NaCuIn2Te4 (I-4) / r²SCAN+rVV10 / mass that the first step takes up as O2: 2.3 %
Bi2SnAgRb (#107) / r²SCAN / formation energy: -0.19 eV/atom
Au2Sn2O3 (I213) / r²SCAN+rVV10 / calculated band gap: 0.00 eV
TaSi2N4 (#194) / r²SCAN / bulk modulus: 109 GPa
NiRh2Sb3 (Pnma) / r²SCAN+rVV10 / density: 9.51 g/cm³ / energy above competing phases: 21 meV/atom / cohesive energy: 4.58 eV/atom / states at Fermi level: 0.51 per eV per atom
Ti4Y2LaN8 (#139) / r²SCAN / density: 5.20 g/cm³ / energy above competing phases: 139 meV/atom / cohesive energy: 6.30 eV/atom / states at Fermi level: 0.12 per eV per atom
MnCo3Se4 (#8) / r²SCAN+rVV10 / volume: 20.5 Å³/atom
Ni2TeS2 (#2) / r²SCAN+rVV10 / largest atomic moment: 0.37 μB / magnetisation: 0.03 T / size of the spin polarisation at Fermi level: 41 %
TiPtBiO6 (#19) / r²SCAN+rVV10 / density: 8.40 g/cm³ / energy above competing phases: 69 meV/atom / cohesive energy: 5.13 eV/atom
GaFe3O6 (#148) / r²SCAN+U / largest atomic moment: 3.95 μB / magnetisation: 0.00 T / lead of parallel spins over the best other order: -180 meV per magnetic atom
sinoite (disilicon dinitride oxide) / r²SCAN+rVV10 / net magnetic moment: 0.00 μB/atom
TiN (titanium(III) nitride) / r²SCAN / energy above competing phases: -67 meV/atom / states at Fermi level: 0.41 per eV per atom
PtC (platinum monocarbide) (#2) / r²SCAN+rVV10 / volume: 11.9 Å³/atom
GaHoBr6 (#2) / r²SCAN+rVV10 / density: 4.62 g/cm³ / energy above competing phases: 18 meV/atom
MoLa2O6 (#68), (031) facet / r²SCAN / surface energy: 0.77 J/m2
Pb2TlO2I (#11) / HSE / calculated band gap: 2.87 eV